Simulation summary

crystal	space group	case	method	remark	result
CH$_{2}$OH on the (110) surface of molybdenum precovered with 3.6 PF$_{3}$ species per nm²	-	1.12 nm² surface supercell	rev-vdW-DF2	this method missed its lab check on clean surfaces	formation energy referenced to gas-phase CH$_{4}$, H$_{2}$O and H$_{2}$ 0.24 eV; coverage-induced change in adsorption energy from the clean surface (positive if weaker) -0.23 eV
HNMe2 adsorbed on Ge(110), with one H on each top Ge atom	-	molecularly adsorbed at 0.74 per nm²	RPBE-D3//r²SCAN+rVV10	not checked against measurements	ΔE$_{ads}$ (negative means binding) -0.30 eV
Cu	Fm-3m, No. 225	Ni-Cl complex formed by replacing two Cu atoms with one Ni and one Cl, 108-site cell, d$_{pair}$ = 2.24 Å, site-to-site distance 2.53 Å, 4 host neighbors in common	DFT-r2SCAN	-	Ni site moment, m(Ni) 0.00 Bohr magnetons; Cl site moment, m(Cl) 0.00 Bohr magnetons
monoclinic ZrO$_{2}$	P2$_{1}$/c, No. 14	oxygen self-interstitial adjacent to an oxygen self-interstitial, charge +1, at a 3-fold site of O, C1 symmetry, local vibrational mode: the highest of 2, mainly a stretch of O-O	PBEsol at r²SCAN's lattice	its lab check passed, but had no case like this	harm. freq. 933 1/cm
orthorhombic MgZnO$_{2}$ (Pmc2₁) doped with Al at 3.12% of the Zn sites, i.e. 6.6×10²⁰ Al per cm³	-	non-SOC calculation, ordered alloy host at its undoped r2SCAN lattice constants, periodic neutral impurity array	DFT-r2SCAN	the same calculation in HSE06 missed its lab check	computed shift in band-gap energy when the undoped host is given as many electrons, balanced by a uniform positive background charge -0.014 eV; optical gap widening in a charged cell of the undoped host with as many extra electrons and a uniform positive background 0.747 eV; Drude effective mass of the pure host with as many conduction electrons on a homogeneous positive background 0.438 m0; unscreened plasma energy ħω_p of the undoped host at the same electron density in jellium 1.44 eV
reaction Cu(dmap)* → Cu(CH3N(CH3)CH2C(CH3)O)* + H* on Al/Cu-terminated η2-CuAl(001) (axes b < c < a)	-	dmap: 1-dimethylamino-2-propoxide	optB88-vdW//rev-vdW-DF2	the same calculation in rev-vdW-DF2 missed its lab check; the barrier may be too low, as DFT didn't follow the whole path	reaction barrier measured from the adsorbed reactant 1.45 eV
tetragonal GeO$_{2}$	-	aluminum substitutional on germanium adjacent to a gallium substitutional on germanium, most favourable atomic arrangement for each defect charge	HSEsol	the supercell may bias an open shell's anisotropy; not checked against measurements	algebraically smallest eigenvalue of P$_{ij}$, the elastic dipole tensor, in the -1 charge state with E$_{F}$ at the valence-band edge (positive if the crystal expands) 2.0 eV; middle principal elastic dipole moment at charge -1, Fermi level at VBM (sign convention: positive expands the crystal) 6.0 eV; elastic dipole tensor, max. principal value (q = -1, E$_{F}$ at VBM, > 0 for expansion) 7.6 eV
interstitial Ni in amorphous GeS$_{2}$	-	in charge state -1, E$_{F}$ = (E$_{VBM}$ + E$_{CBM}$)/2, averaged over the most favourable site per cell	HSE06 on r²SCAN geometries	not checked against measurements; a learned potential made the glass; the guest binds to a flaw of the glass in some cells; the glass settled further in some cells	insertion energy relative to an isolated Ni atom -3.64 eV
hydroxylated α-Al2O3(0001), with 15.3 bridging OH per nm²	-	band of the bend of OH bonded to two Al (the highest in wavenumber of 4 such; one mode per cell) at the reacting site after the step O-H* + MoCl5 → O-MoCl4* + HCl, 1.4 nm² cell	r²SCAN+rVV10	such values missed their lab check in r2SCAN+rVV10; the product may have lower forms	harm. freq. 966 1/cm; harmonic wavenumber ν̃ of the deuterated analogue (D instead of H) 736 1/cm
O$_{2}$/Ru(10-15) precovered with dmbd at a density of 1.2 nm⁻²	-	1.69 nm² cell, dmbd: 2,3-dimethylbutadiene	rev-vdW-DF2	an adsorbed state may be short-lived; it may split as it lands	net adsorbate charge (Bader partitioning of the electron density) -0.85 e; ΔWF on adsorption 0.21 eV; highest unscaled harmonic adsorbate frequency ω$_{max}$ 601 1/cm
gaseous MoOF	-	name: fluorooxomolybdenum	binary-encounter-Bethe (BEB) theory on G0W0 levels//ωB97X-D3(BJ)	not checked against measurements	total electron-impact ionization cross section at 10 eV 0.133 Å²; total electron-impact ionization cross section at 12 eV 0.469 Å²; total electron-impact ionization cross section at 15 eV 1.18 Å²; total electron-impact ionization cross section at 20 eV 2.80 Å²; total electron-impact ionization cross section at 30 eV 4.98 Å²; total electron-impact ionization cross section at 50 eV 6.90 Å²
AlH$_{2}$(N(CH$_{3}$)$_{2}$)* → AlH(N(CH$_{3}$)$_{2}$)* + H* on Al-terminated Ni$_{2}$Al$_{3}$(10-11)	-	-	r²SCAN+rVV10//rev-vdW-DF2	this method puts whole depositions too far uphill	ΔE of reaction with adsorbates at infinite separation 0.04 eV
clean (111) surface of rhodium	-	surface Rh atom (bonded to 9 Rh, and to O of the adsorbate; 0.1 Å above the adsorbate-free surface's top heavy atom; one of 2 alike) beside reacted Cr(CO)6 (split into C4CrO4 (on Rh) and 2 × CO (on Rh)), 1.01 nm⁻² coverage	RPBE ΔSCF on r²SCAN+rVV10 geometries	its lab check passed, but had no case like this; other products may be lower	Rh 3d5/2 BE (vs. E$_{F}$, one-point calibration to experiment) 306.91 eV; Rh 3d5/2 BE shift from the substrate signal -0.31 eV
GaF$_{3}$(01-12) with a single GaF$_{3}$ unit added	-	ligand transfer F* + Hacac → acac* + HF, which hands acac to the added Ga atom (originally bonded to 6 F), surface unit cell of 2.01 nm²	rev-vdW-DF2//r²SCAN+rVV10	r2SCAN+rVV10 missed its lab check on barriers; a bond has opened before the start, over an unknown barrier; a higher saddle may lie on the way; the barrier may be largely the molecule's release from another site; the product has a lower form	overall energy barrier, desorption included (largest energy rise from any state to any later state) 1.33 eV
the reaction SiH2I2* → SiH2I* + I* on Si-terminated NbSi2(10-12) precovered with 9.1 Cl per nm²	-	1.53 nm² cell	harmonic transition-state theory on RPBE//rev-vdW-DF2	the layer has a lower arrangement that the search missed; the surface itself rearranges; counts from the reactant's rearranged layer; the top may be too high, as its layer is in a higher form than the reactant's; the search may have missed a lower arrangement of the layer; may include a further rebuilding of the surface	log10 of the probability of reaction per impinging gas molecule at 300 °C, provided the layer does not block it -43.2
MnCl$_{2}$ surface with (10-14) orientation	-	reaction Mn* + 2 Cl* + NH3(g) → Mn vacancy + MnCl(NH2)(g) + HCl(g) at a top Mn atom (originally bonded to 5 Cl), surface unit cell of 1.58 nm²	RPBE//r²SCAN+rVV10	r2SCAN+rVV10 missed its lab check on which materials etch	net reaction energy per atom removed 2.33 eV